formula  system  method  remark  nuclear quadrupole coupling constant C_Q of ⁶⁷Zn [MHz]
reduced-density amorphous InGaZnO<sub>4</sub> (ρ = 5.24 g cm⁻³)  Zn atom (bonded to 4 O; to 5 O without the defect; 2.46 Å from the defect) at an O vacancy (charge 0; the missing O was bonded to 1 In, 1 Ga and 2 Zn; nearest metals Ga at 1.5 Å, In at 1.9 Å, Zn at 2.4 Å, Zn at 2.5 Å and Zn at 3.6 Å)  HSE06 on r2SCAN geometries  such values missed their lab check; a learned potential made the glass  -8.0